When the RbCdGeAs2 (001) surface (space group P-1) (d_slab = 12.2 Å) is calculated with LDA, the calculated band gap is 0.93 eV.
When Ge_Al in InGaAl2P4 (indium gallium aluminum phosphide) (space group I-42m) (1 of 16 replaced) is calculated with PET-MAD-S 1.6 (machine-learned potential), the substitution energy is 1.48 eV.
When InVO4-I is calculated with r2SCAN, the energy of formation is -2.26 eV per atom.
When In_Al (next to 6 Al, 2 Cu, 4 Ni and 2 Pt) in PtNi2Cu3Al6 intermetallic (space group I4mm) (16.7% In doping) is calculated with PBEsol, the lattice constant a is 4.213 Å, the lattice constant c is 18.02 Å, the mean distance from the doped site to its 14 nearest neighbours is 2.825 Å and the change in volume per atom is 4.647 %.
When a neutral Se vacancy in Tl2HgSe2 (space group P21/c) (30-atom cell, from the pure elements) is calculated with PBEsol, the defect formation energy is 0.95 eV.
We ran HLE16 on S_O in Sr2ZrMnO6 (strontium zirconium manganese oxide) (space group Fm-3m) (1 of 24 replaced) (remark: not the ground state) and found that its net spin moment of the cell is 12 μB and its largest spin moment on one atom is 3.352 μB.
We ran PBEsol on Cd substituting for Cu (site 2 of 2) in Cu2ZnGeTe4 (space group I-4) (25% Cd) and found that its reflectance at 589 nm is 35.85 %, its refractive index at 589 nm is 3.585, its extinction coefficient at 589 nm is 1.155, its refractive index at 193 nm is 1.320 and its extinction coefficient at 193 nm is 2.243.
When MgZn3Mo4O16 (magnesium zinc molybdenum oxide) (space group C2) is calculated with HSE06, the energy of mixing from ZnMoO4 and MgMoO4 in the P2/c structure is -0.173 meV/atom.
When Mg2RhAu intermetallic (space group P4/mmm) is calculated with HSE06, the density of states within about 0.2 eV of the Fermi level is 0.237 states/eV per atom and the mean Fermi velocity is 7.475 10⁵ m/s.
We ran rVV10 on a sheet of TaTe2 (space group P-6m2) (1 layer) and found that its work function is 5.02 eV.
When neutral V_Ni in BaCa2LaNi intermetallic (space group P4/mmm) (cell size N_atoms = 30) is calculated with r2SCAN, the mean outward shift of the defect site's first shell of neighbours is 0.078 Å and the largest shift of a host atom is 0.150 Å.
When a (111)-oriented surface of Ca2Rh intermetallic (space group Fm-3m) (d_slab = 7.9 Å) is calculated with HSE06, the work function is 2.58 eV.